Computed values

crystal & space group & case & theory & result \\
\hline
GdNi7O12 & Im-3 & Sn substituting for Ni (6-fold site), 1 in 14 & PBEsol & a-axis lattice constant 7.177 Å; average distance from the dopant site to its 6 nearest neighbors 2.028 Å; relative variation of the volume per atom 3.068 % \\
VRuGa & I4mm & W substituting for V, 1 in 9 & PBEsol & ΔE$_{sub}$ 0.9 eV \\